Simulation summary

With PBEsol+D3, we obtain for a (1 0 0) slab of In2GaAs3 [I-4m2, tetragonal] (film 6.2 angstroms in thickness) (remark: doubtful: it includes the strain energy of another functional's geometry) a surface energy of 0.79 J/m2.